Calculated properties

LAK run on Ca2Ga2O5 [Fmmm] (remark: doubtful: it includes the strain energy of another functional's geometry) finished: enthalpy of formation = -2.69 eV/atom
DFT-r2SCAN run on AuAlF6 [R-3] (remark: doubtful: a missing or small moment may come from starting with too little spin, or none) finished: lowest zone-center optical phonon frequency (negative if imaginary) = -309.1 1/cm
DFT-r2SCAN run on Ni2AuCd [P4/mmm], [100] axis strained by +1%, remaining dimensions unchanged finished: density of states within about 0.2 eV of the Fermi energy = 0.987 states/eV per atom, average Fermi velocity = 2.890 10⁵ m/s, strain energy per atom = 0.914 meV per atom, uniaxial stress (tension positive) = 2.099 GPa
MACE-MPA-0 (machine-learned potential) run on Pr2Zr2O5S2 [I4/mmm] finished: elastic tensor component C44 = 26.20 GPa, ν (Hill average) = 0.346, longitudinal acoustic velocity (polycrystalline average) = 5.919 km s⁻¹, polycrystalline transverse sound velocity = 2.871 km s⁻¹, Θ_D (elastic) = 365.5 K
MS-PBEl run on Ag2In [Fd-3m] finished: enthalpy of formation = 0.02 eV/atom
DFT-HSE06 run on SrLa2S2F4 [I4/mmm], -0.5% biaxial strain in the (001) plane finished: computed direct gap E_g,dir = 2.680 eV, strain energy per atom = 0.440 meV per atom, ⟨σ_∥⟩ (tension positive) = -0.784 GPa
vdW-DF run on ZrSn2S6 [R-3] (remark: without LO-TO splitting) finished: highest phonon wavenumber at q = 0 (without LO–TO splitting) = 303 1/cm
HSE12s run on CrGeS2 [R-3m], lattice parameters set to CrSnS2 values finished: magnetic moment per atom = 0.74 Bohr magnetons per atom
DFT-PBEsol run on Zr4ZnAg3In4 [Imm2] finished: bulk elastic modulus = 109 GPa
DFT-r2SCAN run on CoNi3Mn2 [P2/m], lattice parameters set to CoNi3Al2 values finished: density of states within about 0.2 eV of the Fermi energy = 0.376 states/eV per atom, DOS spin polarization near E_F = -31.14 %, highest spin moment of any atom = 3.625 μ_B
HISS run on Ti2Nb2Ru [R-3m] finished: density of states within about 0.2 eV of the Fermi energy = 0.721 states/eV per atom
SOGGA run on HgZn3S2Se2 [Pm], under uniaxial strain of +3% in the [100] direction finished: strain energy per atom = 5.961 meV per atom, uniaxial stress (tension positive) = 2.990 GPa